Formula & Symmetry & System & Method & Remark & E_form [eV per atom] \\
\hline
La₄Sb₂F₄BrCl & No. 25 & superlattice, 1/1 stacking & DFT-LDA & doubtful: it includes the strain energy of another functional's geometry & -2.8 \\